formula & case & functional & remark & log10 of the uptake selectivity for Mo(110) over Si$_{3}$N$_{4}$ (ratio of rates) at 250 °C & log10 of the uptake selectivity for Mo(110) over Si$_{3}$N$_{4}$ (ratio of rates) at 400 °C & log10 of the uptake selectivity for Mo(110) over Si$_{3}$N$_{4}$ (ratio of rates) at 550 °C \\
\hline
bare Mo(110) versus amorphous Si3N4 with 4.3 NH2 and 4.3 NH per nm² & initial uptake of MoCl5 after the inhibitor 3-hexyne (100 Pa; a layer with a one-molecule gap in each cell wherever it stays), precursor at 10 Pa & transition-state theory on optB88-vdW//r2SCAN+rVV10 (no better than guessing on published processes) & r2SCAN+rVV10 missed its lab check on sticking probabilities; first steps on ideal surfaces, not a film's selectivity; one patch of a glass that a learned potential made; the slab has a lower form; this approach missed its lab check on selectivity; uptake on Mo(110) may be too high; uptake on Si3N4 may be too high & 0.0 & 0.0 & 0.4 \\